Simulation summary

With HSE06 on r2SCAN+rVV10 geometries, we obtain for polar orthorhombic (Pca21) ZrO2 (clamped to the polar phase's (001) plane at -3% biaxial strain, in its own lowest orientation) (remark: not checked against measurements) a ΔE relative to the polar Pca2_1 film of -59.0 meV per formula unit. With DFT (r2SCAN), we obtain for the antiphase boundary with (112) as its boundary plane in boron nitride [F$\bar{4}$3m] (average of two inequivalent boundaries) an expansion normal to the fault plane of 0.054 Å. Calculations on the reaction O-H* + Ru(tmm)(CO)3 → O-Ru(CO)3(tmm·H)* (Ru(tmm)(CO)3 = tricarbonyl(trimethylenemethane)ruthenium) at a full inhibitor layer of bis(dimethylamino)dimethylsilane (bound by SiMe2(NMe2)2 + H* → SiC4H12N* + C2H7N; 3.1 per nm²), less one molecule per cell, on amorphous Ta$_2$O$_5$ with 4.7×10¹⁴ OH/cm² (1.27 nm² surface unit cell, gas-phase pressure of 10 Pa) with transition-state theory on ωB97M-V//r2SCAN+rVV10 (remark: not checked against measurements; from a constrained structure, not a true saddle; one patch of a glass that a learned potential made; the product can fall back, so it assumes a further step that takes 1 s; the slab has a lower form; with estimated vibrations) yield a log10 of the net turnover frequency in s⁻¹ at 150 °C, neglecting competing reactions of -9.0, a log10 of the net turnover frequency in s⁻¹ at 250 °C, neglecting competing reactions of -9.4 and a log10 of the net turnover frequency in s⁻¹ at 350 °C, neglecting competing reactions of -10.1. With DFT (PBEsol), we obtain for As on Si's site in 3C-SiC [F-43m] (charge +1) a separation between the arsenic atom and each of its 4 nearest carbon atoms of 1.93 Å and a stretching force constant between arsenic and each of its 4 nearest carbon atoms of 10.7 eV/Å².